{"formula": "ScAgGa", "case": "(100) film, about 9 Å thick ({11-20} on the underlying hexagonal axes)", "xc": "DFT (PBEsol)", "vacuum work function [eV]": 4.38}
{"formula": "MgV4AlC2", "sg": "P-6m2", "case": "(11-20) surface, 7.3 Å film", "xc": "EV93", "vacuum work function [eV]": 3.26}